Simulation summary

Crystal, Symmetry, Method, L* value, a*, CIELAB b*, C*ab
Ca₂RhAu intermetallic, P4/mmm, r²SCAN, 82, 4, 1, 4
zirconium nickel phosphide (ZrNi₂P₂), P3̄m1, r²SCAN, 72, 2, 1, 2
Hf4NiN2, Cmcm, r²SCAN, 72, 0.00, 2, 2
BaPtIn₆ intermetallic, P4/mmm, r²SCAN, 82, -1, -2, 2
Sb₈Se₃, R3̄m, r2SCAN+rVV10, 84, -2, 0.00, 2
yttrium nickel carbide (YNiC), P4₂/mmc, r²SCAN, 72, -2, 1, 3
MgAu₆Sn intermetallic, P4/mmm, r²SCAN, 87, 4, 7, 8
Y₆AsTe₃S₂, C2/m, r2SCAN+rVV10, 65, 4, 16, 17
V₈Os intermetallic, I4/mmm, r²SCAN, 80, -1, 2, 3
lanthanum scandium oxide (LaSc₂O₄), Cmcm, r²SCAN, 33, 22, 1, 23
lanthanum copper silicide (LaCu₂Si), P6₃/mmc, r²SCAN, 76, -8, 7, 11
barium gold silicide (BaAu₃Si₂), C2/m, r²SCAN, 76, 3, 8, 9
MgGa₂Al intermetallic, Pnma, r²SCAN, 91, -1, -2, 2
Pt2CuSn4, R-3m, r²SCAN, 80, 4, -5, 6
Zr₃HfC₂Sb₂, P3m1, r²SCAN, 77, 5, 6, 8
Y₃RuIn₂ intermetallic, Cmmm, r²SCAN, 76, 2, -3, 3